First-principles data

crystal & symmetry & case & theory & remark & result \\
\hline
B2 PdCu & Pm-3m & Pt substituting for Cu, 3.12% Pt & DFT (PBEsol) & doubtful & density of states within about 0.4 eV of the Fermi level 1.113 states/eV per atom \\
HfGa7 & Fm-3m & - & DFT-LDA & - & density of states within about 0.4 eV of the Fermi level 0.459 states/eV per atom \\
epsilon-W2C & - & bromine on the carbon site (site 1 of 2), 1/9 substitution & SOGGA & - & density of states within about 0.4 eV of the Fermi level 0.546 states/eV per atom \\
MgPd7Te2 & Fmmm & bromine on the tellurium site, 1/6 substitution & DFT (PBEsol) & - & density of states within about 0.4 eV of the Fermi level 0.478 states/eV per atom \\
MgNi3B & Pm-3m & neutral nickel-on-magnesium antisite, periodic cell with 35 atoms & AM05 & doubtful: the average over energy may be far from the value at the Fermi level itself, and can even change the other way & density of states within about 0.4 eV of the Fermi level 0.658 states/eV per atom \\
Mg5Rh6Cu & Immm & - & r2SCAN meta-GGA & - & density of states within about 0.4 eV of the Fermi level 0.786 states/eV per atom \\
AlB2-type CrB2 & P6/mmm & aluminum on the chromium site, with 25% aluminum & HSE06 hybrid DFT & - & density of states within about 0.4 eV of the Fermi level 0.155 states/eV per atom; spin polarisation near the Fermi level 14.49 %; net spin moment of the cell 6.519 μB; largest spin moment on one atom 2.371 μB \\
Co2AlSi2 & P-3m1 & - & r2SCAN-L & - & density of states within about 0.4 eV of the Fermi level 0.339 states/eV per atom \\